First-principles data

At the rev-vdW-DF2 level, the reaction N2O* → N2* + O* on Mo(110) precovered with 10.7 CO per nm² (1.12 nm² cell) (remark: this method missed its lab check on clean surfaces' barriers; the layer rearranges into a higher form than its reference, and a lower one may exist; any barrier to entering the layer is left out) shows an ETS relative to the gas-phase reactant of -1.15 eV.

At the r2SCAN+rVV10//rev-vdW-DF2 level, the reaction I2* → 2 I* on Si-terminated MnP-type RhSi(011) (axes b < a < c) precovered with 17.7 F per nm² (lateral cell area: 1.58 nm²) (remark: the same calculation in rev-vdW-DF2 missed its lab check on clean surfaces' barriers; the surface itself rearranges; the layer rearranges into a lower form than its reference; may include a further rebuilding of the surface; only an estimate, as no saddle converged) shows an ETS relative to the gas-phase reactant of 2.22 eV.

According to RPBE//rev-vdW-DF2, the reaction N2H4* → 2 NH2* on Ru(10-15) precovered with 0.6 cymene per nm² (1.69 nm² cell, cymene: p-cymene) (remark: the search may have missed a lower arrangement of the layer; any barrier to entering the layer is left out) has an ETS relative to the gas-phase reactant of -0.53 eV.

According to r2SCAN+rVV10//rev-vdW-DF2, the reaction Al(EtCp)Cl2* → Al(EtCp)Cl* + Cl* on Al/Ru-terminated RuAl(110) (remark: the same calculation in rev-vdW-DF2 missed its lab check; the slab's lower magnetic state isn't used) has an ETS relative to the gas-phase reactant of -3.23 eV.